Calculated properties

| Formula | Symmetry | Method | Theoretical smallest direct gap [eV] |
|---|---|---|---|
| trigonal Mg₂CdP₂ | P3m1 | r²SCANh | 1.965 |
| tetragonal Ca₂TiO₄ | I4/mmm | M06-SX | 4.335 |